[r²SCAN] Ga₄Al₂P₃Sb₃ (Pm, No. 6), Si incorporated on the Ga sublattice (Si_Ga) (next to 1 P and 3 Sb), 1 in every 8 substituted: lattice parameter a = 7.115 Å, unit-cell parameter b = 4.126 Å, c = 10.05 Å, average bond length at the dopant site (4 nearest neighbors) = 2.500 Å, volume change per atom = 0.143 %
[r²SCAN] Pd2Ge (P31m): lattice parameter a = 6.692 Å, c = 3.488 Å
[PBEsol] GdLa₃O (Cmmm, No. 65), Sc incorporated on the Gd sublattice (Sc_Gd), 1 in every 6 substituted: lattice parameter a = 7.177 Å, unit-cell parameter b = 7.186 Å, c = 5.069 Å, average bond length at the dopant site (12 nearest neighbors) = 3.572 Å, volume change per atom = -0.458 %
[r²SCAN] tausonite (SrTiO₃), Ba incorporated on the Sr sublattice (Ba_Sr), 1 in every 8 substituted: lattice parameter a = 3.918 Å, volume change per atom = 0.860 %